With DFT-r2SCAN, we obtain for an O atom (bonded to 1 In and 3 Zn; 3.31 Å from the defect) at interstitial H (charge +1; as a hydroxyl; nearest metals Zn at 2.2 Å, In at 2.5 Å, In at 2.7 Å, Zn at 2.8 Å and Zn at 2.9 Å) in a-InZnO (In:Zn = 1:2) (remark: not checked against measurements; a learned potential made the glass; without the cell's charged background, about 0.2 eV higher per unit of positive charge; with the core hole its sign may differ) an initial-state contribution to the O 1s binding energy shift from the average over O atoms in the defect-free film of 0.07 eV and a change in the atom's initial-state O 1s binding energy on introducing the defect of -0.03 eV. Calculations on interstitial O near the interface of amorphous Al2O3 on β-Ga2O3(-201) (0.7 Å into the β-Ga2O3 from interface 1, bonded to 3 Ga at charge +1, bonded to 3 Ga at charge -2, Fermi level at the VBM of β-Ga2O3, against O2 molecules) with DFT-r2SCAN (remark: one site in one model; the defect moves or rebonds away from this site; not checked against measurements) yield a ΔE<sub>f</sub>, charge state +1 of 1.34 eV and a ΔE<sub>f</sub>, charge state 0 of 1.87 eV. With RPBE, we obtain for Ni substituting for Si at the Σ5 (310)[001] symmetric tilt grain boundary in fluorite CoSi<sub>2</sub> (one solute atom per 0.89 nm²) (remark: not checked against measurements) a segregation energy at the most stable site, relative to a substitutional site in bulk CoSi<sub>2</sub> (negative = favorable segregation) of -1.33 eV. With LAK on r²SCAN geometries, we obtain for an H atom (neighbours Ga at 1.58 Å (which has 4 O); nearest O at 2.61 and 2.63 Å) at an O vacancy holding one H (charge +1; as H on metal; the missing O was bonded to 1 In and 2 Ga; nearest metals Ga at 1.9 Å, Ga at 2.2 Å, In at 2.8 Å, In at 3.4 Å and In at 3.5 Å) in non-crystalline In–Ga–Zn oxide with [In]:[Ga]:[Zn] = 3:1:1 (remark: such values missed their lab check, which had only other elements; a learned potential made the glass) a ²H quadrupole coupling constant C_Q of 0.075 MHz and a quadrupole asymmetry parameter η of 0.17. Calculations on an O atom (neighbours Ga at 1.82 Å (which has 3 O), Ga at 1.89 Å (5 O), In at 2.10 Å (6 O); 2.7 Å from the defect) at an O vacancy (charge 0; the missing O was bonded to 3 Ga; nearest metals Ga at 1.4 Å, Ga at 1.6 Å, Ga at 2.3 Å, In at 3.2 Å and In at 3.7 Å) in amorphous In-Ga oxide (In:Ga = 1:2) with LAK on r²SCAN geometries (remark: such values missed their lab check; a learned potential made the glass; includes a lasting rearrangement of the glass) yield a ¹⁷O quadrupole coupling constant (C_Q) of 4.24 MHz and a quadrupole asymmetry parameter η of 0.65. With DFT-r2SCAN, we obtain for a Ge dangling bond (backed by two Si and one Ge) with added OH near the interface of SiO2 on relaxed Si0.5Ge0.5(001) (0.5 Å into the Si0.5Ge0.5 from interface 2) (remark: one site in one model; the site was built around H, so may be tight; a lower structure may be missing; the passivant doesn't stay bonded at the defect; the defect moves or rebonds away from this site; its rebonding leaves an atom further out short of a bond; its depth differs with its charge; not checked against measurements) an E<sub>b</sub> (positive if bound) relative to an isolated OH radical at fixed charge -1 of 2.57 eV. With r²SCAN+rVV10 on rescaled rev-vdW-DF2 geometries, we obtain for N diffusing outward at the Si/Ti-terminated (131) surface of TiSi<sub>2</sub> in the C54 structure (axes a < b < c, the most weakly bound atom of an adsorbed layer of 5.4 N atoms/nm² (4 per cell), with the others left on the surface, from its most stable site up to 2.15 Å deep to that on the surface) (remark: not checked against measurements; metastable, as a structure with a displaced host atom lies lower; a lower route may have been missed; not the effective barrier, as the route passes a lower minimum that would trap the atom) an E<sub>TS</sub> − E<sub>IS</sub> without zero-point energy of 0.10 eV. With PBEsol on HSE06 geometries, we obtain for chlorine substituting for oxygen complexed with gallium substituting for zirconium in monoclinic O<sub>2</sub>Zr (charge +1, spin 1/2, on the O site with 3 Zr at a mean 2.09 Å, about C1 symmetry, nucleus: Zr with 7 O at 2.05 to 2.30 Å, 2.05 Å from the atom with the most spin) (remark: this charge is never the stable one; the isotropic part is numerically unsure by about 3 MHz; the isotropic part lacks core polarization) an isotropic component of the ⁹¹Zr hyperfine tensor of 10.1 MHz. With r²SCAN+rVV10, we obtain for a C atom (bonded to H, 2 C and Hf; one of 10 alike) of intact adsorbed HfCp2Me2 on hydroxylated monoclinic HfO2(-111), with 2.3 terminal OH and 2.3 bridging OH per nm² (coverage 0.76 per nm²) a C–H bond length of 1.08 Å, a bonded C–C distance of 1.41 Å, a C–Hf bond length of 2.52 Å and a height relative to the topmost heavy atom of the surface before adsorption of 3.2 Å. With LAK on r²SCAN geometries, we obtain for an O atom (bonded to 1 In and 3 Ga; 1.83 Å from the defect) at an O vacancy (charge +2; the missing O was bonded to 1 In and 2 Ga; nearest metals In at 2.2 Å, Ga at 2.4 Å, Ga at 2.8 Å, Ga at 2.9 Å and Zn at 3.0 Å) in amorphous In-Ga-Zn oxide (In:Ga:Zn = 1:3:2) (remark: such values missed their lab check; a learned potential made the glass) a ¹⁷O quadrupole coupling constant (C_Q) of 1.55 MHz. With RPBE//rev-vdW-DF2, we obtain for CuH adsorbed on Al/Cu-terminated θ-CuAl<sub>2</sub>(101) (remark: the same calculation in rev-vdW-DF2 missed its lab check) a ΔE<sub>form</sub> with Cu(s) and H<sub>2</sub>(g) as reference states of -0.11 eV. With optB88-vdW//rev-vdW-DF2, we obtain for C2H5 adsorbed on Mo(110) precovered with 2.3 (EtCp) per nm² (1.75 nm² cell) (remark: the same calculation in rev-vdW-DF2 missed its lab check on clean surfaces; the clean surface's cell may differ in width) a weakening of adsorption relative to the clean surface (positive if weaker) of 0.45 eV. Calculations on bulk GaN (P63mc) in which calcium occupies 2.78% of the gallium positions (impurity density 1.2×10²¹ cm⁻³) (periodic array of neutral dopants, at the undoped r2SCAN lattice, no spin-orbit coupling) with HSE06 on r²SCAN geometries (remark: not checked against measurements; the valence band edge is ill-defined) yield a calculated average energy above E<sub>V</sub> of the second-lowest minority-spin defect band in the gap of 0.50 eV, a calculated bottom of the second-lowest minority-spin impurity band in the gap above the valence band edge of 0.45 eV, a calculated E<sub>max</sub> of the second-lowest minority-spin gap-state band above the VB edge of 0.51 eV, a fractional occupancy of the second-lowest impurity band in the band gap, minority spin of 15 %, an on-site Ca weight of the second-lowest spin-minority impurity band within the band gap of 8 % and a contribution of the neighbors of Ca to the second-lowest minority-spin impurity band in the gap of 49 %. With PBEsol on r²SCAN geometries, we obtain for aluminum at an interstitial site in Pd<sub>2</sub>Si (P-62m, #189) (remark: not checked against measurements) a dissolution energy of Al, referenced to bulk Al of -0.59 eV. With HSE06+D3(BJ)//r²SCAN+rVV10, we obtain for cluster of 2 Zn atoms on freestanding single-layer MoS<sub>2</sub> with one S vacancy per 16 top-layer S sites (lowest form found, unreacted with the surface) (remark: the same calculation in r2SCAN+rVV10 missed its lab check; the flat form isn't level) an E<sub>bind</sub> per atom, free-atom reference (positive = stable) of 1.29 eV. With r²SCAN ΔSCF, we obtain for an O atom (neighbours In at 2.13 Å (which has 6 O), In at 2.14 Å (5 O), In at 2.16 Å (6 O)) in a-InGaO (In:Ga = 1:1) (defect-free, quenched sample 5) (remark: not checked against measurements; a learned potential made the glass) an O 1s binding energy relative to the average for oxygen in the defect-free film of -0.62 eV.